First-principles data

Compound	Case	Method	Remark	Nuclear quadrupole coupling constant C_Q of ¹⁷O [MHz]	EFG asymmetry parameter η
amorphous InGaZnO4 of low density (4.75 g/cm³)	O atom (bonded to 2 In and 2 Zn; 3.89 Å from the defect) at interstitial H (charge -1; as a hydroxyl; nearest metals Zn at 2.5 Å, In at 2.6 Å, Zn at 2.6 Å, In at 3.0 Å and Zn at 3.0 Å)	r2SCAN	such values missed their lab check; a learned potential made the glass; it may ionize in a larger cell; metals trap two of the electrons, and in HSE06 such forms are almost never as stable as charge +1	-2.26	0.72